{"compound": "C15H12ClN3O", "space_group": "P-1", "method": "r2SCAN+rVV10", "elastic constant C44 [GPa]": 7.0, "elastic constant C55 [GPa]": 4.9, "elastic constant C66 [GPa]": 4.4, "elastic constant C14 [GPa]": -1.5, "elastic constant C15 [GPa]": 1.5, "elastic constant C16 [GPa]": -2.0}
{"compound": "magnesium titanium phosphate", "space_group": "#148", "method": "DFT (r2SCAN)", "average net Bader charge per Mg atom [e]": 1.80, "average net Bader charge per Ti atom [e]": 2.46, "average net Bader charge per P atom [e]": 3.91, "average net Bader charge per O atom [e]": -1.46}
{"compound": "Co₇Ir", "space_group": "#225", "method": "DFT (r2SCAN)", "ε_2^inter(3 eV)": 17, "ε_2^inter(5 eV)": 5.2}
{"compound": "Y2RuAl4Ge2", "space_group": "I4/mmm", "method": "DFT (r2SCAN)", "asymmetry parameter η of the Ge EFG tensor": 0.00, "magnitude of C_Q(Ge) [MHz]": 1.48, "highest pure quadrupole resonance frequency of germanium [MHz]": 0.247}
{"compound": "Ga₆Sc₅Ti", "space_group": "#12", "method": "DFT (r2SCAN)", "average net Bader charge per Sc atom [e]": 1.32, "average net Bader charge per Ti atom [e]": 0.96, "average net Bader charge per Ga atom [e]": -1.26}
{"compound": "orthorhombic zinc metasilicate pyroxene", "method": "r2SCAN shifted to the HSE06 gap", "refractive index extrapolated to infinite wavelength": 1.69, "optical dielectric constant": 2.87, "real refractive index (589 nm)": 1.71, "Δn(λ → ∞)": 0.025, "optical birefringence at 589 nm": 0.026, "V_d": 67, "expt.": "ZnSiO3 (amorphous): refractive index 1.65 (at 589 nm)"}
{"compound": "AlYZn", "space_group": "#194", "method": "DFT (r2SCAN)", "ρλ product along the least favorable axis [×10⁻¹⁶ Ω m²]": 20.4}
{"compound": "CaCuP₂", "space_group": "#42", "method": "DFT (r2SCAN)", "Ca 3d partial density of states at the Fermi level per eV per Ca atom": 0.20, "Cu 3d partial density of states at the Fermi level per eV per Cu atom": 0.34, "P 3p partial density of states at the Fermi level per eV per P atom": 0.51}